According to r²SCAN, the recoil ejection of GaF from the surface of initially clean amorphous InGaZnO₄ in which O is replaced by 2 F, 0.9 per square nanometre (kick along the outward normal to the group GaF as a whole with ligands that it shared with its neighbours, which has 3 Ga-O, 1 Ga-F and 1 F-In bonds to the surface and whose Ga lies 1.48 Å below the highest atom, 1.16 nm² cell at 0 K) (remark: a learned potential made the glass) has a pre-kick mean Ga-O bond length to the surface of 1.88 Å, a length of the Ga-F bond anchoring it to the surface prior to recoil of 2.18 Å, a length of the F-In bond anchoring it to the surface prior to recoil of 2.12 Å, a d_Ga–F (intragroup, before kick) of 1.94 Å, a net charge of the group from Bader analysis before the impulse of 1.18 e and an atoms-in-molecules (AIM) charge on the kicked Ga before the impulse of 1.93 e.